Simulation summary

| crystal | space group | case | method | remark | ΔEf [eV atom⁻¹] |
|---|---|---|---|---|---|
| Zr3CN2 | P-3m1 | - | GGA-PBEsol | - | -1.65 |
| Co2Ag2SiGe3 | Pm | - | GGA-PBEsol | - | -0.10 |
| K4Se3S3 | P1 | - | PBE+D4 | doubtful: it includes the strain energy of another functional's geometry | -0.79 |
| HfTiGe2O8 | P-1 | - | MACE-MPA-0+D3(BJ) (machine-learned potential) | - | -2.64 |
| Pb3Cd2S3Te2 | R3m | - | PET-OMAD-S (machine-learned potential) | - | -0.43 |
| MgCu2TiO4 | C2/m | - | GGA-PBE | - | -1.98 |
| ordered PtSe0.25S1.75 | P3m1 | two-dimensional structure, 1 layer | DFT-LDA | doubtful: it includes the strain energy of another functional's geometry | -0.45 |
| Li6AgZn | R-3m | - | GGA-PBE | doubtful: it includes the strain energy of another functional's geometry | -0.12 |